Simulation summary

| crystal | case | theory | remark | result |
|---|---|---|---|---|
| amorphous GaZnO_x (Ga/Zn = 1/2) | Zn atom (bonded to 5 O; to 4 O without the defect; 2.69 Å from the defect) at interstitial H (charge -1; as a hydroxyl; nearest metals Zn at 2.3 Å, Zn at 2.4 Å, Zn at 2.6 Å, Zn at 2.7 Å and Ga at 3.0 Å) | DFT (r2SCAN) | such values missed their lab check; a learned potential made the glass; metals trap two of the electrons, and in HSE06 such forms are almost never as stable as charge +1; includes a lasting rearrangement of the glass | quadrupole coupling C_Q of ⁶⁷Zn 8.7 MHz; field-gradient asymmetry η 0.29 |
| amorphous InGaZnO_x (In/Ga/Zn molar ratio 1/3/6) | Zn atom (with a share of the trapped electrons; neighbours O at 1.92, 2.01 and 2.16 Å; nearest metal Zn at 2.43 Å; 1.52 Å from the defect) at an O vacancy (charge 0; the missing O was bonded to 1 Ga and 3 Zn; nearest metals Zn at 1.5 Å, Ga at 2.2 Å, Zn at 2.4 Å, Zn at 2.6 Å and Ga at 3.1 Å) | LAK on r2SCAN geometries | such values missed their lab check; a learned potential made the glass; it may ionize in a larger cell | quadrupole coupling C_Q of ⁶⁷Zn 31.3 MHz; field-gradient asymmetry η 0.49 |
| amorphous InGaZnO_x (In/Ga/Zn molar ratio 2/1/2) | Zn atom (bonded to 4 O; 3.57 Å from the defect) at an O vacancy (charge 0; the missing O was bonded to 1 Ga and 3 Zn; nearest metals Zn at 1.2 Å, Ga at 1.9 Å, Zn at 2.3 Å, Zn at 2.6 Å and Zn at 3.6 Å) | HSE06 on r2SCAN geometries | such values missed their lab check; a learned potential made the glass; the sign means little, as η is near 1 | quadrupole coupling C_Q of ⁶⁷Zn -23.6 MHz |
| amorphous In-Ga-Zn oxide (In:Ga:Zn = 1:1:4) | Zn atom (bonded to 4 O at 1.94 to 2.12 Å), defect-free, quenched sample 5 | HSE06 on r2SCAN geometries | such values missed their lab check; a learned potential made the glass; the sign means little, as η is near 1 | quadrupole coupling C_Q of ⁶⁷Zn -12.5 MHz |